First-principles data

| Crystal | Space group | Method | Result |
|---|---|---|---|
| Ag₂SbTe | Amm2 | r2SCAN | interband ε2 (0.5 eV) 65; interband ε2 (0.75 eV) 31; interband ε2 (1 eV) 28; interband ε2 (1.25 eV) 17; interband ε2 (1.5 eV) 13; interband ε2 (2 eV) 8.1 |
| SrAgAu | P-6m2 | r2SCAN | interband ε2 (3 eV) 3.1; interband ε2 (5 eV) 4.0 |
| Sr2Au4GeSb3 | P-4m2 | r2SCAN+rVV10 | interband ε2 (3 eV) 12; interband ε2 (5 eV) 6.8 |
| BaAu₁₀Sn | Pmmm | r2SCAN | interband ε2 (0.5 eV) 69; interband ε2 (0.75 eV) 49; interband ε2 (1 eV) 45; interband ε2 (1.25 eV) 33; interband ε2 (1.5 eV) 22; interband ε2 (2 eV) 13 |
| ScTaRu₂ | Pmma | r2SCAN | interband ε2 (0.5 eV) 28; interband ε2 (0.75 eV) 30; interband ε2 (1 eV) 27; interband ε2 (1.25 eV) 24; interband ε2 (1.5 eV) 25; interband ε2 (2 eV) 26 |
| Ti₄MnCo | P4/mmm | r2SCAN | interband ε2 (0.5 eV) 54; interband ε2 (0.75 eV) 34; interband ε2 (1 eV) 29; interband ε2 (1.25 eV) 30; interband ε2 (1.5 eV) 27; interband ε2 (2 eV) 23 |
| ordered CaAuIn₁.₅Ga₀.₅ | Cm | r2SCAN | interband ε2 (0.5 eV) 37; interband ε2 (0.75 eV) 38; interband ε2 (1 eV) 31; interband ε2 (1.25 eV) 28; interband ε2 (1.5 eV) 26; interband ε2 (2 eV) 21 |
| Y₃Cu₄Ga₄ | Immm | r2SCAN | interband ε2 (0.5 eV) 70; interband ε2 (0.75 eV) 37; interband ε2 (1 eV) 24; interband ε2 (1.25 eV) 21; interband ε2 (1.5 eV) 19; interband ε2 (2 eV) 11 |